[r2SCAN on HSE06 geometries] alpha-quartz SiO2 in P3221, C on Si's site next to a vacancy of O, charge +1, spin 1/2, about C1 symmetry, nucleus: O with 2 Si at 1.62 Å, 1.62 Å from the atom with the most spin, the higher in isotropic coupling's size of 2 such (remark: this charge is never the stable one): ¹⁷O quadrupole coupling constant = -5.20 MHz, atomic spin population (Voronoi partitioning) = 0.060 electrons
[r2SCAN on HSE06 geometries] monoclinic hafnium oxide in #14, manganese on the hafnium site, charge +2, spin 5/2, about C1 symmetry, nucleus: O with 1 Mn at 2.01 Å and 3 Hf at 2.21 to 2.58 Å, 2.01 Å from the atom with the most spin: ¹⁷O quadrupole coupling constant = -2.76 MHz, atomic spin population (Voronoi partitioning) = 0.112 electrons
[r2SCAN on HSE06 geometries] sapphire (alumina), copper on the aluminum site, charge -1, spin 1/2, about C1 symmetry, nucleus: O with 3 Al at 1.80 to 1.91 Å and 1 Cu at 2.16 Å, 2.16 Å from the atom with the most spin: ¹⁷O quadrupole coupling constant = 2.30 MHz, atomic spin population (Voronoi partitioning) = 0.023 electrons
[DD-PBE0 on HSE06 geometries] InGaZnO₄ (IGZO) in #10, complex of a vacant gallium site and the hydrogen interstitial, Ga and Zn ordered in rows, charge -1, spin 1/2, about C1 symmetry, nucleus: O with 2 Ga at 1.89 to 2.18 Å and 2 Zn at 1.98 to 1.99 Å, 2.55 Å from the atom with the most spin (remark: this charge is never the stable one; the sign means little, as η is near 1): ¹⁷O quadrupole coupling constant = 2.95 MHz